First-principles data

Task: estimate the GGA-PBEsol result for the band of the bend of NH bonded to Mo and N (the lower in wavenumber of 2 such; one mode per cell) at the reacting site after the step N-MoF5* + N2H4 → N-MoF4(NHNH2)* + HF (earlier: MoF6 binds at N-H and loses F as HF; one surface proton had also moved) on β-Si3N4(0001) with 6.0 NH2/nm² and 6.0 NH/nm² (in-plane cell area of 1.5 nm²) (remark: such values missed their lab check in r2SCAN+rVV10; the product may have lower forms; less sure, as it couples to atoms that were held).
Answer: vibrational frequency in the harmonic approximation 678 cm^-1

Q: What does GGA-PBEsol give for the band of the O-H stretch of weakly hydrogen-bonded OH bonded to Si (the lower in wavenumber of 2 such; one mode per cell) at the reacting site before the step Hf-O-H* + HfCl4 → Hf-O-HfCl3* + HCl (earlier: HfCl4 binds at O-H and loses Cl as HCl, then H2O replaces the grafted group's Cl with OH, releasing HCl (three times)) on α-cristobalite SiO2(101) with 4.9 single silanols per nm² (1.6 nm² cell) (remark: such values missed their lab check in r2SCAN+rVV10)?
A: The vibrational frequency in the harmonic approximation is 3479 cm^-1.

Task: estimate the HSE06 at r²SCAN's lattice result for the S–N complex (S(C)–N(C)) in 4H-SiC (4H polytype, charge +1, Cs symmetry, local vibrational mode: the highest of 2, in a phonon gap) (remark: its lab check passed, but had no case like this).
Answer: harmonic wavenumber for a supercell of 96 lattice sites with single-k-point sampling 706 cm^-1

Task: estimate the GGA-PBEsol result for the band of the Hf-O stretch of OH bonded to Hf (mixed with the torsion of OH bonded to Hf; one mode per cell) at the reacting site before the step O-H* + SiMe3(NMe2) → O-SiMe3* + HNMe2 on hydroxylated m-HfO2(-111) with 2.3 terminal and 2.3 bridging OH groups per nm² (in-plane cell area of 1.3 nm²) (remark: such values missed their lab check in r2SCAN+rVV10).
Answer: vibrational frequency in the harmonic approximation 508 cm^-1

Task: estimate the r²SCAN+rVV10 result for the band of the rock of CH3 bonded to Si (mixed with the wag of SiH2 bonded to C and Ge; 2 modes per cell) at the reacting site after the step SiH3CH3(g) → SiH2CH3* + H* (at neighbouring atoms of two dimers in one row (bare Ge and bare Ge)) on clean Si(001)-2×1 (2.4 nm² cell) (remark: the product may have lower forms).
Answer: intensity-weighted average harmonic wavenumber 855 cm^-1 and vibrational wavenumber in the harmonic approximation with hydrogen exchanged for deuterium 668 cm^-1

Q: What does r²SCAN give for an interstitial H atom (H(i)) in rutile SnO2 (charge +1, Cs symmetry, local vibrational mode: the 2nd highest of 3, a bend or wag of H across its bond to O)?
A: The vibrational frequency in the harmonic approximation is 1170 cm^-1, the harmonic wavenumber with deuterium substituted for the hydrogen atom of the defect is 850 cm^-1 and the harmonic vibrational frequency with ¹⁸O substituted for ¹⁶O at an O site 0.99 Å from the defect H atom is 1168 cm^-1.

Task: estimate the RPBE at r²SCAN's lattice result for the H–P complex (H(i)–P(N)) in wurtzite GaN (charge +1, Cs symmetry, local vibrational mode: the 2nd highest of 6 found about its light atoms, a bend or wag of H across its bond to N) (remark: the structure may be metastable in r2SCAN).
Answer: vibrational frequency in the harmonic approximation 1152 cm^-1

Task: estimate the ωB97X-D3(BJ) result for gaseous SiOF⁺ (singlet, cation of: fluorooxosilicon).
Answer: ω_1 (harmonic, 4 modes in ascending order) 236 cm^-1, ω_2 (harmonic, 4 modes in ascending order) 237 cm^-1, ω_3 (harmonic, 4 modes in ascending order) 926 cm^-1 and ω_4 (harmonic, 4 modes in ascending order) 1445 cm^-1

Q: What does ωB97X-D3(BJ) give for gaseous Rh(OH) (name: hydroxorhodium)?
A: The ω_1 (harmonic, 3 modes in ascending order) is 571 cm^-1, the ω_2 (harmonic, 3 modes in ascending order) is 759 cm^-1 and the ω_3 (harmonic, 3 modes in ascending order) is 3853 cm^-1.

Q: What does HSE06 at r²SCAN's lattice give for Sc on Hf's site next to interstitial H in HfZrO4 (Pc) (polar orthorhombic phase, Hf and Zr in alternate (001) planes, charge 0, C1 symmetry, local vibrational mode: the highest of 3, mainly a stretch of O-H)?
A: The vibrational frequency in the harmonic approximation is 3691 cm^-1.

Q: What does GGA-PBEsol give for N on Ge's site next to interstitial H in diamond-cubic Ge (Fd-3m) (at the measured lattice, charge 0, C3v symmetry, local vibrational mode: the 3rd highest of 4)?
A: The harmonic wavenumber for a supercell of 64 lattice sites with single-k-point sampling is 413 cm^-1.

Q: What does r²SCAN give for the H–vacancy complex (H(i)–V(In)) in InGaZnO4 (P2/m, no. 10) (Ga and Zn ordered in rows, charge -2, Cs symmetry, local vibrational mode: the 2nd highest of 3, a bend or wag of H across its bond to O)?
A: The vibrational frequency in the harmonic approximation is 840 cm^-1 and the harmonic vibrational frequency with ¹⁸O substituted for ¹⁶O at an O site 0.98 Å from the defect H atom is 836 cm^-1.